compound	space group	system	method	remark	surface energy γ [J/m^2]	experiment
ScHfCu2(110) surface	P4/mmm, no. 123	film 6.8 angstroms in thickness	PET-OMat-S (machine-learned potential)	-	1.41	-
MgTiN2	Pnma	(001) surface, 7.1 Å film	PBE+rVV10L	doubtful: it includes the strain energy of another functional's geometry	1.57	-
D0a Cu3Al(100) surface	-	film 6.4 angstroms in thickness	PBEsol+D3(BJ)	doubtful: it includes the strain energy of another functional's geometry	2.33	-
HfTiSi2	P21/m	(010) surface, 7.4 Å film	PET-OMAD-S (machine-learned potential)	-	2.07	-
orthorhombic nickel monosilicide(100) surface	Pnma, no. 62	film 7.6 angstroms in thickness	LDA	-	2.56	-
NaLiSe(110) surface	F-43m, no. 216	film 4.6 angstroms in thickness	SevenNet-l3i5 (machine-learned potential)	doubtful: the cells may differ in a second way, such as a distortion that only some of them made, so their differences needn't come from the stated change	0.28	-
In2AuSb3(010) surface	Imm2, no. 44	film 7.0 angstroms in thickness	PET-OMAD-S (machine-learned potential)	-	0.39	-
BaSrF4	Pmn21	(100) surface, 8.0 Å film	PET-MAD-S 1.6 (machine-learned potential)	-	0.57	-
GeSiO4(110) surface	I4_1md, no. 109	film 4.3 angstroms in thickness	GGA-PBEsol	-	1.05	-
Li2Bi2Se3S	Imm2	(100) surface, 8.4 Å film	PET-OMAD-S (machine-learned potential)	-	0.32	-
SrSnS2	P21/c	(010) surface, 17.5 Å film	PET-OMat-S (machine-learned potential)	-	0.21	-
CoAl2(11-20) surface	P-3m1, no. 164	film 5.5 angstroms in thickness	GGA-PBEsol	-	1.79	-
monoclinic zirconia(010) surface	-	film 7.8 angstroms in thickness	PET-OMat-S (machine-learned potential)	-	2.19	ZrO2 (monoclinic, P21/c): mean surface energy = 3.4 J/m² (surface enthalpy, anhydrous surface, averaged over facets, calorimetry on nanoparticles)
Ti2SiGe(010) surface	C2/m, no. 12	film 9.1 angstroms in thickness	MACE-MPA-0 (machine-learned potential)	-	1.68	-
Cu4Zn(110) surface	I4/m, no. 87	film 8.2 angstroms in thickness	PET-MAD-S 1.6 (machine-learned potential)	-	1.92	-
Pb2Bi2Te5	Cm	(010) surface, 9.5 Å film	GGA-PBE	doubtful: it includes the strain energy of another functional's geometry	0.19	-